According to r²SCAN, Ti2V3C4 in C2/m has a plasma frequency of 3.0 eV, an rms Fermi velocity of 0.29 ×10⁶ m/s, a ħω_ln of 37 meV, a root-mean-square phonon energy ħω_2 weighted by electron–phonon coupling of 49 meV, an EPC constant λ × second moment of the phonon energy ⟨ω²⟩ of 970 meV² and a λ-weighted median phonon energy of 34 meV.